crystal	space group	functional	incompressibility [GPa]	experiment
Zr16N17	P-1	r²SCAN	249	-
CsBaHf4Sb4N2	P4/mmm, tetragonal	r²SCAN	53	-
CaUO4	Cmmm, orthorhombic	r²SCAN	115	-
Fe2N	P-1, triclinic	r²SCAN	170	Fe2N (ζ, Pbcn): bulk modulus 162 GPa
Rb3Mo10N15	Amm2, orthorhombic	r²SCAN	157	-
Mg15Hf16WN32	Pmm2, orthorhombic	r²SCAN	212	-
Bi2Nb5O4	I4/mmm, tetragonal	r2SCAN+rVV10	85	-
Ir2Be2Zn	I4/mmm, tetragonal	r²SCAN	220	-